{"compound": "intermetallic La6IrCoPt2", "space_group": "R3", "system": "calcium-for-lanthanum substitution (site 2 of 2), substitution level 1/24", "method": "HSE12s", "near-Fermi-level density of states (DOS, window half-width ≈ 0.4 eV) [states/eV per atom]": 0.637}
{"compound": "intermetallic Ni3AuZn2(110)", "space_group": "P4/mmm", "system": "d_slab = 7.9 Å", "method": "AM05", "near-Fermi-level density of states (DOS, window half-width ≈ 0.2 eV) [states/eV per atom]": 0.534}
{"compound": "BaCa3Pd2O6", "space_group": "C2", "method": "MACE-MPA-0 (machine-learned potential)", "highest zone-center phonon frequency of the computed cell [cm-1]": 571.9}
{"compound": "ordered Mg0.4Cd0.6S", "space_group": "R3m", "system": "neutral sulfur monovacancy (site 5 of 5), 30-atom cell, chemical potentials of the pure elements", "method": "r2SCAN-L", "remark": "doubtful: it includes the strain energy of another functional's geometry", "E_f [eV]": 3.92}
{"compound": "intermetallic Sr5Cu3", "space_group": "Fmmm", "system": "gold-for-copper substitution (site 3 of 3), substitution level 1/12", "method": "r²SCAN", "near-Fermi-level density of states (DOS, window half-width ≈ 0.4 eV) [states/eV per atom]": 0.664}
{"compound": "RaCrS2", "space_group": "P4/nmm", "method": "HSE06", "total magnetic moment per atom [μ_B/atom]": 1.00}
{"compound": "lead tin telluride (PbSn2Te3)", "space_group": "Immm", "method": "GGA-PBEsol", "calculated energy gap between occupied and unoccupied states [eV]": 0.034}
{"compound": "intermetallic Mo2Ru3Ni(11-20)", "space_group": "P3m1", "system": "d_slab = 5.4 Å", "method": "r2SCAN+rVV10", "surface energy σ [J/m2]": 3.20}